Relaxed structures from a DFT study of a Ga vacancy near the interface of SiO2 on the polar faces of GaN

They can include metastable forms and reference structures, such as a clean host or a free molecule. Learned potentials proposed many of the starting structures, and made any amorphous part.

A periodic cell (Ga78H6N75O73Si33, charge +4, net moment 1 μB), relaxed in r2SCAN:
265
Lattice="11.4786 0 0 -0.4415 11.4701 0 0.483 -0.349 25.1699" pbc="T T T"
N 2.271 8.832 0.398
N 8.443 7.199 0.511
N 4.547 11.101 0.591
N 9.353 4.174 0.706
N 3.207 5.707 0.709
N 0.095 6.457 0.686
N 5.377 7.999 0.67
N 1.829 0.432 0.825
N 0.971 3.439 0.844
N 6.247 4.926 0.773
N 10.666 9.544 0.817
N 7.67 10.328 0.83
N 10.256 1.17 0.903
N 7.154 1.922 0.873
N 4.07 2.704 0.916
Ga 1.847 7.045 1.229
Ga 10.237 7.716 1.236
Ga 4.026 9.336 1.197
Ga 3.658 0.868 1.32
Ga 8.024 5.439 1.305
Ga 7.165 8.533 1.319
Ga 0.983 10.063 1.3
Ga 6.718 0.106 1.363
Ga 8.932 2.419 1.435
Ga 2.719 3.965 1.424
Ga 11.1 4.721 1.353
Ga 4.954 6.215 1.398
Ga 0.508 1.676 1.491
Ga 5.837 3.186 1.469
Ga 9.404 10.868 1.477
N 1.846 7.019 3.223
N 10.204 7.75 3.232
N 4.037 9.299 3.212
N 6.694 0.106 3.333
N 3.615 0.874 3.312
N 11.097 4.697 3.315
N 8.016 5.472 3.275
N 4.931 6.238 3.33
N 7.135 8.514 3.286
N 0.964 10.049 3.271
N 0.519 1.648 3.421
N 8.889 2.412 3.393
N 5.809 3.17 3.402
N 2.712 3.945 3.358
N 9.353 10.82 3.409
Ga 3.146 5.739 3.919
Ga 0.068 6.495 3.881
Ga 8.464 7.24 3.918
Ga 5.355 8.035 3.906
Ga 2.284 8.787 3.894
Ga 10.679 9.518 3.921
Ga 4.484 11.073 3.928
Ga 1.853 0.355 3.954
Ga 10.222 1.14 4.013
Ga 7.126 1.882 4.002
Ga 4.03 2.655 3.987
Ga 0.942 3.444 3.983
Ga 9.331 4.205 3.959
Ga 6.264 4.962 3.957
Ga 7.574 10.305 3.953
N 1.825 0.354 5.931
N 0.923 3.427 5.926
N 9.304 4.196 5.916
N 6.236 4.954 5.917
N 3.145 5.717 5.875
N 0.061 6.483 5.865
N 8.447 7.234 5.894
N 5.349 8.02 5.923
N 2.269 8.79 5.868
N 10.661 9.528 5.888
N 7.556 10.303 5.94
N 4.476 11.082 5.917
N 10.199 1.119 5.976
N 7.094 1.878 5.964
N 4.008 2.66 5.962
Ga 0.499 1.642 6.542
Ga 8.863 2.411 6.546
Ga 2.67 3.954 6.543
Ga 11.075 4.696 6.518
Ga 4.896 6.2 6.489
Ga 1.834 6.997 6.479
Ga 10.218 7.755 6.506
Ga 7.147 8.513 6.491
Ga 4.009 9.318 6.493
Ga 0.929 10.04 6.53
Ga 9.34 10.784 6.547
Ga 6.673 0.099 6.584
Ga 3.579 0.866 6.564
Ga 5.784 3.177 6.561
Ga 7.989 5.458 6.556
N 1.861 6.997 8.414
N 0.468 1.634 8.514
N 8.825 2.398 8.49
N 5.756 3.2 8.538
N 2.628 3.972 8.509
N 11.048 4.673 8.475
N 7.95 5.449 8.528
N 4.889 6.214 8.514
N 10.197 7.754 8.469
N 7.127 8.492 8.537
N 4.028 9.32 8.512
N 0.914 10.028 8.514
N 9.321 10.742 8.548
N 6.671 0.08 8.611
N 3.562 0.854 8.567
Ga 5.334 8.008 8.77
Ga 0.087 6.473 8.981
Ga 1.753 0.341 9.115
Ga 10.147 1.114 9.056
Ga 3.96 2.707 9.061
Ga 9.286 4.167 9.136
Ga 8.461 7.206 9.129
Ga 2.256 8.75 9.104
Ga 7.561 10.263 9.136
Ga 7.08 1.913 9.171
Ga 0.875 3.418 9.163
Ga 6.201 4.973 9.212
Ga 3.117 5.733 9.175
Ga 10.664 9.482 9.195
Ga 4.461 11.071 9.226
N 0.18 6.452 10.849
N 10.066 1.089 10.952
N 3.874 2.755 10.998
N 2.271 8.749 11
N 7.003 2.027 11.112
N 9.26 4.153 11.085
N 3.145 5.736 11.133
N 8.629 7.031 11.051
N 1.682 0.348 11.156
N 0.796 3.387 11.213
N 7.867 10.04 11.238
N 6.128 5.048 11.274
N 10.732 9.415 11.316
N 4.319 11.15 11.268
Ga 3.401 1.004 11.447
Ga 11.004 4.802 11.607
Ga 0.282 1.573 11.702
Ga 8.813 2.366 11.749
Ga 5.615 3.236 11.687
Ga 10.351 7.536 11.726
Ga 2.563 3.961 11.832
Ga 1.805 6.999 11.767
Ga 1.032 9.987 11.821
Ga 7.953 5.4 11.857
Ga 9.597 10.869 11.867
N 7.303 9.296 12.018
Ga 6.124 0.681 12.143
Ga 3.73 9.425 12.061
Ga 4.724 6.03 12.155
O 10.629 6.051 13.058
O 11.087 0.367 13.239
O 5.199 2.096 13.246
O 7.279 0.11 13.294
H 1.669 7.05 13.295
O 7.947 9.33 13.322
H 2.686 3.94 13.353
O 2.172 9.872 13.367
O 9.182 2.147 13.512
O 8.22 5.296 13.624
O 4.967 6.495 13.847
Si 9.643 5.618 14.303
Si 10.03 1.072 14.353
Si 7.391 10.584 14.386
O 9.183 -0.205 14.944
Si 5.172 2.492 14.874
O 6.214 3.728 14.97
O 3.318 8.139 15.023
Si 2.589 9.568 14.957
O 10.265 4.349 15.052
O 3.696 10.732 15.132
Si 4.086 6.728 15.221
O 3.68 2.939 15.3
O 3.003 5.519 15.271
O 9.673 6.925 15.259
O 10.837 1.794 15.524
O 6.258 10.254 15.471
O 5.685 1.229 15.735
O 1.152 3.631 15.72
Si 2.683 4.073 15.935
Si 11.073 3.332 16.015
O 1.391 9.635 16.007
Si 4.979 11.124 16.035
O 7.513 5.874 16.101
Si 6.944 4.351 16.284
Si 8.629 7.011 16.49
O 4.942 6.807 16.608
O 8.223 8.581 16.647
O 8.073 3.314 16.775
O 10.491 9.949 16.905
O 5.793 4.477 17.419
Si 0.529 9.616 17.393
O 10.528 3.438 17.543
O 2.891 4.2 17.499
Si 9.016 9.698 17.547
O 4.639 10.807 17.561
O 8.075 11.004 17.763
O 9.263 6.563 17.904
Si 5.43 5.974 17.954
Si 9.001 3.253 18.123
O 0.618 8.185 18.167
O 1.097 10.772 18.386
O 6.761 6.504 18.743
O 8.785 1.861 18.895
Si 2.889 4.947 18.92
O 4.211 5.891 19.001
O 9.343 9.171 19.043
Si 5.052 -0.094 19.093
Si 8.122 0.403 19.107
O 8.517 4.431 19.13
O 1.589 5.881 19.129
Si 8.295 6.038 19.11
O 4.059 1.192 19.192
O 6.537 0.48 19.34
Si 1.083 7.371 19.51
Si 1.287 -0.11 19.889
O 2.984 3.71 19.933
O 1.621 1.469 19.988
Si 3.101 2.123 20.134
O 4.166 10.127 20.052
O 2.33 8.177 20.152
O 10.805 11.067 20.3
Si 9.518 10.106 20.365
O 8.266 11.12 20.423
O 8.729 6.665 20.521
O 11.345 7.195 20.592
Si 2.937 9.469 20.908
O 1.803 10.627 20.971
Si 9.919 7.412 21.323
O 9.64 8.996 21.519
O 3.744 2.074 21.614
O 5.441 0.077 22.316
O 3.228 9.002 22.458
Si 4.642 1.396 22.711
O 9.791 6.799 22.862
O 5.853 2.288 23.407
O 1.172 7.553 23.43
O 5.681 8.924 23.378
O 11.124 4.484 23.54
O 9.673 2.207 23.647
O 4.963 4.325 23.558
O 8.464 4.527 23.598
O 2.35 4.928 23.552
O 1.043 1.17 23.723
O 6.982 6.499 23.656
O 4.335 6.779 23.726
Si 2.242 8.689 23.73
O 7.738 -0.274 23.81
O 8.247 8.589 23.797
O 9.862 10.62 23.825
Ga 5.558 10.659 23.795
O 3.627 0.888 23.896
Ga 0.786 5.828 23.892
Si 8.588 7.022 23.927
O 1.493 10.138 23.851
Ga 6.711 4.461 23.998
Ga 10.776 0.871 24.091
Si 9.815 3.744 24.054
Si 3.78 5.292 24.093
Si 5.722 7.535 24.073
Si 2.2 0.213 24.235
Si 8.397 10.129 24.224
H 7.662 1.542 25.017
H 1.454 3.035 24.989
H 11.094 9.325 24.97
H 4.619 2.393 25.071

A periodic cell (Ga78H6N75O73Si33, charge +4, net moment 1 μB), relaxed in r2SCAN:
265
Lattice="11.4786 0 0 -0.4415 11.4701 0 0.483 -0.349 25.1699" pbc="T T T"
N 2.251 8.824 0.384
N 8.423 7.186 0.504
N 4.522 11.09 0.59
N 9.328 4.167 0.709
N 3.182 5.694 0.701
N 0.075 6.449 0.679
N 5.356 7.982 0.664
N 1.804 0.421 0.809
N 0.944 3.428 0.841
N 6.227 4.913 0.767
N 10.642 9.534 0.814
N 7.642 10.31 0.826
N 10.227 1.16 0.905
N 7.125 1.907 0.876
N 4.041 2.693 0.915
Ga 1.826 7.036 1.224
Ga 10.212 7.704 1.23
Ga 4 9.32 1.188
Ga 3.628 0.856 1.317
Ga 7.998 5.43 1.309
Ga 7.142 8.514 1.314
Ga 0.963 10.052 1.288
Ga 6.692 0.089 1.367
Ga 8.903 2.41 1.432
Ga 2.691 3.956 1.423
Ga 11.076 4.712 1.351
Ga 4.928 6.198 1.39
Ga 0.483 1.663 1.483
Ga 5.809 3.175 1.466
Ga 9.374 10.855 1.473
N 1.815 7.002 3.222
N 10.169 7.73 3.229
N 3.999 9.281 3.197
N 6.658 0.088 3.342
N 3.576 0.858 3.307
N 11.063 4.679 3.317
N 7.979 5.455 3.284
N 4.894 6.217 3.318
N 7.099 8.495 3.283
N 0.932 10.033 3.263
N 0.485 1.63 3.414
N 8.855 2.398 3.389
N 5.773 3.158 3.401
N 2.676 3.929 3.358
N 9.314 10.801 3.411
Ga 3.117 5.721 3.927
Ga 0.037 6.476 3.876
Ga 8.426 7.224 3.919
Ga 5.31 8.013 3.896
Ga 2.252 8.771 3.898
Ga 10.649 9.5 3.904
Ga 4.438 11.048 3.921
Ga 1.815 0.339 3.954
Ga 10.187 1.126 4.003
Ga 7.092 1.874 3.994
Ga 3.993 2.637 3.985
Ga 0.909 3.422 3.986
Ga 9.296 4.186 3.961
Ga 6.219 4.951 3.967
Ga 7.534 10.279 3.956
N 1.772 0.335 5.935
N 0.881 3.396 5.932
N 9.261 4.164 5.926
N 6.183 4.948 5.931
N 3.112 5.693 5.881
N 0.016 6.459 5.865
N 8.4 7.216 5.91
N 5.287 7.994 5.881
N 2.229 8.769 5.873
N 10.624 9.502 5.873
N 4.413 11.053 5.905
N 10.156 1.098 5.966
N 7.056 1.876 5.957
N 3.964 2.636 5.96
N 7.502 10.269 5.968
Ga 6.598 0.103 6.529
Ga 2.63 3.933 6.549
Ga 11.036 4.668 6.516
Ga 7.942 5.427 6.537
Ga 1.797 6.971 6.472
Ga 10.182 7.738 6.488
Ga 7.043 8.458 6.494
Ga 3.982 9.277 6.53
Ga 0.888 10.018 6.53
Ga 9.313 10.763 6.508
Ga 3.528 0.844 6.562
Ga 0.445 1.616 6.564
Ga 8.827 2.375 6.566
Ga 5.733 3.167 6.562
Ga 4.849 6.213 6.551
N 1.811 6.958 8.405
N 0.39 1.589 8.545
N 8.795 2.348 8.524
N 5.706 3.179 8.537
N 2.572 3.934 8.514
N 11.001 4.639 8.47
N 7.911 5.421 8.543
N 4.838 6.214 8.537
N 10.167 7.741 8.486
N 7.022 8.436 8.547
N 3.977 9.295 8.504
N 0.839 10.008 8.514
N 9.277 10.704 8.52
N 6.596 0.089 8.56
N 3.502 0.838 8.57
Ga 7.483 10.254 8.828
Ga 0.053 6.43 8.973
Ga 8.423 7.189 8.993
Ga 1.699 0.312 9.129
Ga 10.087 1.035 9.148
Ga 3.909 2.684 9.076
Ga 9.249 4.133 9.127
Ga 2.195 8.727 9.057
Ga 7.028 1.9 9.175
Ga 0.823 3.376 9.178
Ga 6.137 4.959 9.206
Ga 3.073 5.693 9.193
Ga 5.22 7.986 9.192
Ga 10.603 9.478 9.246
Ga 4.402 11.048 9.192
N 0.131 6.392 10.838
N 3.822 2.713 11.023
N 2.175 8.703 10.953
N 9.983 0.877 11.062
N 6.955 2.021 11.109
N 9.225 4.106 11.071
N 7.287 9.592 11.109
N 1.639 0.306 11.169
N 0.729 3.326 11.206
N 6.107 5.013 11.248
N 3.1 5.664 11.153
N 4.903 8.009 11.17
N 4.312 11.139 11.271
N 10.663 9.396 11.366
Ga 3.362 0.958 11.46
Ga 10.962 4.746 11.614
Ga 0.217 1.519 11.747
Ga 8.784 2.252 11.733
Ga 5.549 3.222 11.686
Ga 10.369 7.508 11.735
Ga 1.779 6.94 11.754
N 7.279 8.705 11.76
Ga 3.718 9.388 11.834
Ga 1.019 9.947 11.82
Ga 2.512 3.932 11.858
Ga 7.874 5.12 11.921
Ga 4.779 6.251 12.018
Ga 6.125 0.664 12.181
Ga 9.619 10.751 12.318
O 7.487 0.015 13.048
O 10.593 6.068 13.045
O 5.258 2.102 13.278
H 1.606 7.085 13.276
O 2.32 9.845 13.296
O 11.152 0.539 13.383
O 9.374 2.463 13.442
H 2.505 3.818 13.38
O 8.181 5.508 13.607
O 8.717 9.78 13.618
O 5.078 6.478 13.788
Si 9.614 5.753 14.33
Si 10.105 1.396 14.412
Si 7.661 10.784 14.379
Si 5.216 2.542 14.899
O 3.485 8.179 14.941
Si 2.724 9.584 14.912
O 6.287 3.757 15.002
O 9.051 0.4 15.113
O 3.82 10.755 15.11
O 10.223 4.531 15.154
O 3.114 5.602 15.236
Si 4.243 6.76 15.153
O 9.674 7.084 15.24
O 3.718 3.011 15.29
O 6.424 10.378 15.35
O 10.992 2.058 15.546
O 5.737 1.282 15.753
O 1.187 3.932 15.78
Si 2.766 4.191 15.928
O 1.505 9.628 15.955
Si 5.125 11.153 15.995
Si 11.133 3.572 16.094
O 7.627 5.885 16.109
Si 7.021 4.375 16.321
Si 8.681 7.081 16.521
O 5.065 6.852 16.566
O 8.246 8.63 16.746
O 8.139 3.333 16.826
O 10.57 9.932 16.856
Si 0.618 9.605 17.337
O 3.034 4.277 17.484
O 5.877 4.535 17.452
O 4.821 10.807 17.529
O 10.584 3.593 17.623
Si 9.119 9.733 17.579
O 8.215 11.059 17.807
Si 5.512 6.05 17.94
O 9.35 6.598 17.911
O 0.703 8.174 18.119
Si 9.061 3.319 18.18
O 1.166 10.763 18.342
O 6.842 6.594 18.721
Si 3.002 4.999 18.915
O 8.881 1.921 18.953
O 4.293 5.987 18.99
Si 5.179 -0.098 19.066
Si 8.24 0.448 19.146
O 1.677 5.894 19.147
Si 8.36 6.106 19.117
O 9.498 9.223 19.068
O 4.186 1.194 19.153
O 8.54 4.495 19.172
O 6.652 0.483 19.37
Si 1.147 7.387 19.489
Si 1.391 -0.07 19.831
O 1.731 1.51 19.867
O 3.141 3.738 19.894
O 4.261 10.121 20.017
Si 3.216 2.141 20.068
O 2.373 8.225 20.128
O 10.924 11.131 20.309
Si 9.649 10.157 20.393
O 8.778 6.753 20.524
O 8.39 11.162 20.461
O 11.403 7.206 20.57
Si 3.013 9.502 20.881
O 1.922 10.7 20.924
Si 9.993 7.452 21.33
O 9.772 9.043 21.546
O 3.782 2.07 21.578
O 5.422 0.058 22.324
O 3.242 9.016 22.442
Si 4.636 1.389 22.705
O 9.822 6.811 22.861
O 5.846 2.273 23.416
O 1.18 7.543 23.404
O 5.68 8.914 23.381
O 11.117 4.47 23.548
O 2.335 4.918 23.541
O 4.952 4.313 23.555
O 8.461 4.551 23.599
O 6.972 6.492 23.643
O 1.011 1.164 23.719
O 9.641 2.208 23.652
O 4.323 6.767 23.716
Si 2.24 8.69 23.701
O 7.721 -0.285 23.809
O 8.25 8.575 23.777
O 1.483 10.135 23.822
Ga 5.541 10.646 23.801
O 9.843 10.615 23.836
O 3.595 0.905 23.876
Ga 0.775 5.825 23.883
Si 8.588 7.004 23.909
Ga 6.701 4.459 23.992
Ga 10.745 0.869 24.091
Si 9.8 3.743 24.058
Si 3.764 5.28 24.084
Si 5.711 7.522 24.067
Si 2.176 0.21 24.217
Si 8.377 10.113 24.219
H 7.63 1.525 25.021
H 1.427 3.028 24.986
H 11.065 9.315 24.968
H 4.587 2.382 25.07

A periodic cell (Ga78H6N75O73Si33, charge +3), relaxed in r2SCAN:
265
Lattice="11.4786 0 0 -0.4415 11.4701 0 0.483 -0.349 25.1699" pbc="T T T"
N 2.244 8.825 0.412
N 8.401 7.175 0.495
N 4.525 11.085 0.605
N 9.313 4.156 0.702
N 6.185 4.848 0.74
N 3.153 5.704 0.702
N 0.055 6.457 0.695
N 5.351 7.97 0.679
N 1.824 0.439 0.816
N 0.938 3.44 0.841
N 10.646 9.537 0.815
N 7.651 10.311 0.841
N 10.244 1.163 0.91
N 7.125 1.892 0.899
N 4.035 2.694 0.959
Ga 7.945 5.405 1.239
Ga 1.815 7.039 1.226
Ga 10.188 7.706 1.217
Ga 4.005 9.313 1.181
Ga 3.643 0.855 1.327
Ga 11.055 4.715 1.334
Ga 4.925 6.164 1.343
Ga 7.133 8.508 1.3
Ga 0.969 10.068 1.274
Ga 6.691 0.078 1.365
Ga 8.904 2.403 1.415
Ga 2.688 3.969 1.416
Ga 0.498 1.672 1.477
Ga 5.804 3.152 1.503
Ga 9.384 10.86 1.467
N 1.814 7.012 3.233
N 10.17 7.738 3.232
N 4.001 9.285 3.205
N 3.583 0.861 3.328
N 11.063 4.687 3.315
N 7.973 5.455 3.262
N 4.893 6.213 3.299
N 7.104 8.499 3.286
N 0.938 10.042 3.263
N 6.665 0.088 3.354
N 0.495 1.64 3.417
N 8.862 2.399 3.385
N 5.776 3.151 3.434
N 2.677 3.94 3.365
N 9.327 10.808 3.414
Ga 1.819 0.342 3.949
Ga 9.293 4.194 3.935
Ga 6.217 4.956 3.945
Ga 3.121 5.733 3.92
Ga 0.042 6.484 3.865
Ga 8.429 7.22 3.895
Ga 5.309 8.007 3.868
Ga 2.255 8.779 3.897
Ga 10.661 9.505 3.895
Ga 7.547 10.284 3.937
Ga 4.445 11.047 3.919
Ga 10.198 1.136 3.991
Ga 7.103 1.875 3.989
Ga 3.991 2.645 3.984
Ga 0.913 3.435 3.977
N 1.779 0.341 5.937
N 0.894 3.411 5.932
N 9.277 4.173 5.918
N 6.187 4.953 5.919
N 3.118 5.713 5.888
N 0.037 6.476 5.869
N 8.418 7.226 5.912
N 5.294 7.996 5.864
N 2.241 8.783 5.885
N 10.649 9.513 5.873
N 4.426 11.062 5.911
N 10.172 1.108 5.965
N 7.075 1.891 5.958
N 3.974 2.654 5.965
N 7.526 10.29 5.968
Ga 7.044 8.479 6.441
Ga 6.613 0.122 6.502
Ga 3.534 0.86 6.544
Ga 2.642 3.951 6.544
Ga 11.053 4.688 6.501
Ga 7.944 5.427 6.5
Ga 4.863 6.219 6.544
Ga 1.812 6.991 6.492
Ga 10.21 7.755 6.478
Ga 4 9.28 6.529
Ga 0.906 10.029 6.547
Ga 9.346 10.773 6.497
Ga 0.462 1.631 6.555
Ga 8.845 2.384 6.554
Ga 5.746 3.174 6.554
N 1.827 6.998 8.447
N 6.628 0.115 8.546
N 3.508 0.867 8.539
N 0.41 1.612 8.535
N 8.822 2.364 8.523
N 5.736 3.177 8.544
N 2.594 3.959 8.517
N 11.027 4.673 8.459
N 7.915 5.449 8.518
N 4.863 6.208 8.525
N 10.182 7.763 8.497
N 7.041 8.479 8.496
N 4.022 9.302 8.502
N 0.86 10.021 8.546
N 9.32 10.705 8.532
Ga 7.512 10.277 8.738
Ga 8.416 7.231 8.802
Ga 0.054 6.46 9.001
Ga 1.716 0.339 9.135
Ga 10.121 1.042 9.134
Ga 3.927 2.699 9.067
Ga 9.268 4.173 9.068
Ga 2.244 8.776 9.083
Ga 4.415 11.085 9.128
Ga 7.06 1.907 9.179
Ga 0.841 3.399 9.166
Ga 6.155 4.958 9.208
Ga 3.102 5.713 9.188
Ga 5.281 7.971 9.221
Ga 10.637 9.47 9.314
N 0.164 6.421 10.863
N 3.84 2.731 11.015
N 9.238 4.171 10.992
N 2.315 8.814 11.027
N 10.017 0.872 11.054
N 5.26 7.984 11.121
N 1.658 0.369 11.159
N 7.024 2.003 11.154
N 0.74 3.358 11.177
N 3.134 5.685 11.194
N 4.319 11.183 11.16
N 6.119 4.965 11.253
N 8.291 7.611 11.294
N 10.779 9.406 11.437
Ga 3.386 0.973 11.453
Ga 4.091 9.322 11.527
Ga 8.881 2.317 11.634
Ga 10.97 4.766 11.596
Ga 1.882 7.026 11.588
Ga 5.554 3.188 11.707
Ga 0.242 1.562 11.754
Ga 2.521 3.946 11.853
Ga 1.134 10.048 11.905
Ga 7.849 4.967 11.964
Ga 4.864 6.336 11.971
Ga 6.172 0.599 12.126
N 7.613 7.985 12.083
Ga 10.972 7.619 12.189
Ga 9.713 10.746 12.343
O 6.597 10.747 12.861
H 1.049 7.581 13.02
O 10.611 5.969 13.099
O 5.266 2.02 13.263
O 9.668 2.74 13.251
O 11.139 0.614 13.399
H 2.48 3.762 13.367
O 8.194 5.366 13.633
O 1.838 10.066 13.572
O 8.792 9.852 13.665
O 4.962 6.371 13.785
Si 7.513 10.722 14.205
Si 10.011 1.52 14.268
Si 9.604 5.673 14.365
O 8.622 0.721 14.475
O 3.211 8.07 14.689
Si 5.18 2.481 14.887
Si 2.598 9.563 14.912
O 6.268 3.687 14.969
O 3.883 10.556 15.033
Si 4.041 6.715 15.074
O 2.921 5.531 15.193
O 9.601 7.062 15.191
O 3.69 2.983 15.271
O 10.217 4.539 15.289
O 6.498 10.405 15.43
O 10.658 1.979 15.641
O 5.639 1.209 15.745
O 1.117 3.655 15.79
Si 2.669 4.104 15.915
Si 5.095 11.067 15.98
O 7.514 5.929 16.053
Si 11.041 3.465 16.177
O 1.65 9.585 16.205
Si 6.941 4.402 16.275
O 4.85 6.876 16.501
Si 8.615 7.084 16.487
O 8.265 8.645 16.747
O 8.072 3.402 16.836
O 10.615 9.914 16.849
O 5.748 4.57 17.348
O 2.914 4.268 17.466
Si 0.628 9.593 17.461
O 4.73 10.74 17.505
Si 9.16 9.743 17.568
O 10.514 3.543 17.709
O 8.279 11.094 17.759
Si 5.379 6.079 17.86
O 9.255 6.55 17.869
Si 8.958 3.336 18.214
O 0.638 8.147 18.216
O 1.089 10.77 18.485
O 6.731 6.611 18.628
Si 2.933 4.954 18.918
O 4.199 5.98 18.945
O 8.739 1.935 18.96
Si 5.123 -0.186 19.055
Si 8.204 0.417 19.113
Si 8.239 6.122 19.082
O 9.546 9.27 19.065
O 4.162 1.123 19.189
O 8.421 4.512 19.196
O 1.602 5.828 19.2
O 6.619 0.355 19.31
Si 1.086 7.326 19.56
O 3.151 3.69 19.869
Si 1.384 -0.078 19.988
O 4.208 10.021 19.985
O 1.794 1.482 20.095
Si 3.298 2.113 20.174
O 2.32 8.147 20.194
Si 9.64 10.171 20.423
O 8.366 11.156 20.431
O 8.663 6.815 20.459
O 10.905 11.163 20.468
O 11.319 7.136 20.609
Si 2.999 9.426 20.921
O 1.91 10.617 21.02
Si 9.893 7.428 21.32
O 9.716 9.024 21.544
O 4.046 2.169 21.597
O 5.31 -0.011 22.335
O 3.261 8.923 22.457
Si 4.821 1.443 22.79
O 9.701 6.753 22.819
O 5.711 8.921 23.416
O 4.871 4.411 23.506
O 11.028 4.535 23.55
O 2.276 5.002 23.539
O 1.104 7.613 23.463
O 6.031 2.188 23.588
O 9.69 2.193 23.63
O 8.326 4.42 23.633
O 6.947 6.528 23.628
O 1.054 1.17 23.718
Si 2.26 8.681 23.728
O 7.738 -0.276 23.818
O 4.242 6.862 23.781
O 8.298 8.599 23.794
O 1.599 10.175 23.834
Ga 5.556 10.657 23.776
O 3.638 1.037 23.903
Ga 6.565 3.965 23.941
Ga 0.715 5.869 23.887
Si 8.509 7.01 23.898
O 9.866 10.623 23.851
Si 9.74 3.736 24.038
Ga 10.793 0.87 24.089
Si 3.726 5.338 24.064
Si 5.701 7.509 24.066
Si 2.26 0.26 24.211
Si 8.393 10.128 24.23
H 7.573 1.511 25.041
H 1.43 3.037 24.986
H 11.065 9.315 24.968
H 4.592 2.371 25.112
